DFT results

r2SCAN+rVV10 run on P on Se's site in free-standing monolayer WSe2 (2H) under 4% biaxial tension (remark: such values missed their lab check) finished: transition level above valence band (+1/0) = -0.25 eV, transition level below conduction band (+1/0) = 1.37 eV, transition level relative to the vacuum level (+1/0) = -5.65 eV, transition level above valence band (0/-1) = 0.58 eV, transition level below conduction band (0/-1) = 0.54 eV, transition level relative to the vacuum level (0/-1) = -4.82 eV